LaAg<sub>3</sub>In<sub>2</sub> (space group P6<sub>3</sub>/mmc), In<sub>Ag</sub><sup>0</sup> center (11-fold site), supercell size: 36 atoms by r²SCAN => mean outward relaxation of the nearest neighbours around the defect 0.057 Å, maximum host-atom displacement 0.317 Å
W<sub>2</sub>MoSe<sub>2</sub>Te<sub>4</sub> (space group P-6m2), Se<sub>Mo</sub><sup>0</sup> center, supercell size: 36 atoms by r²SCAN+rVV10 => mean outward relaxation of the nearest neighbours around the defect 0.130 Å, maximum host-atom displacement 0.177 Å